{"formula": "Y8Te3", "sg": "R-3m", "case": "external pressure of 2 GPa", "xc": "optB88-vdW", "density of states within about 0.4 eV of the Fermi level [states/eV per atom]": 1.136}
{"formula": "Mn14CrCo", "sg": "P4/mmm", "xc": "MEAM (force field)", "lowest optical phonon at the zone centre (negative if imaginary) [cm⁻¹]": 78.04}
{"formula": "tungsten trioxide", "sg": "P-421m", "case": "[110]–[001] shear strain: +3%", "xc": "PBEsol", "remark": "doubtful", "hole mass (harmonic mean over directions) [m_e]": 1.669}
{"formula": "Nb4WCr3N4", "sg": "Amm2", "case": "ε_[100] = +0.5%, uniaxial", "xc": "HSE06", "computed band gap [eV]": 0.00}
{"formula": "L21 MnCo2Al", "xc": "r2SCAN", "remark": "doubtful: the average over energy may be far from the value at the Fermi level itself, and can even change the other way", "density of states within about 0.4 eV of the Fermi level [states/eV per atom]": 0.770}
{"formula": "InAl3N2Sb2", "sg": "Cmm2", "xc": "PET-OMAD-S (machine-learned potential)", "volume [Å³/atom]": 19.3}
{"formula": "TiPdNiGa", "sg": "F-43m", "xc": "PBEsol", "remark": "without LO-TO splitting", "highest zone-center phonon frequency [cm-1]": 227}
{"formula": "Cr4Zn2CAs", "sg": "P-3m1", "xc": "PET-OMat-S (machine-learned potential)", "volume [Å³/atom]": 12.3}
{"formula": "LuVN2", "sg": "P63/mmc", "case": "same cell size and shape as LuNbN2", "xc": "HSE06", "computed band gap [eV]": 0.62}
{"formula": "Hf3ZrO8", "sg": "Pmmm", "xc": "PBEsol", "computed band gap [eV]": 3.43}
{"formula": "Pb4SSe2Te", "sg": "P2/m", "case": "external pressure of 1.5 GPa", "xc": "PBEsol", "volume [Å³/atom]": 28.2}
{"formula": "FeV2S4", "sg": "C2/m", "xc": "r2SCAN", "remark": "doubtful", "formation energy [eV/atom]": -0.98}
{"formula": "HMnOI", "sg": "Cmc21", "xc": "r2SCAN", "formation energy [eV/atom]": -1.17}
{"formula": "Mo3IrN", "sg": "Pm-3m", "case": "same cell size and shape as Cr3IrN", "xc": "PET-OMat-S (machine-learned potential)", "shear modulus (Hill average) [GPa]": 279.5, "Young's modulus (Hill average) [GPa]": 738.6, "elastic constant C11 [GPa]": 1206, "elastic constant C12 [GPa]": 430.5, "elastic constant C44 [GPa]": 224.0, "Poisson's ratio (Hill average)": 0.321}
{"formula": "In4HgSe3", "sg": "P2/c", "xc": "r2SCAN", "formation energy [eV/atom]": -0.43}
{"formula": "LaIrSbO6", "sg": "P312", "xc": "vdW-DF-C09", "remark": "doubtful: it includes the strain energy of another functional's geometry", "formation energy [eV/atom]": -1.87}